Simulation summary

At the revTPSS level, Ag3I2ClBr6 in No. 12 (remark: doubtful: it includes the strain energy of another functional's geometry) shows an E_f of -0.19 eV/atom. At the PBEsol level, Ni3Pt2Ga in Cmmm shows an E_f of -0.30 eV/atom. According to PBEsol, CoZnK2H6 in No. 164 has an E_f of -0.22 eV/atom. According to TPSS, Al4In2AsPSb4 in No. 8 (remark: doubtful: it includes the strain energy of another functional's geometry) has an E_f of -0.13 eV/atom.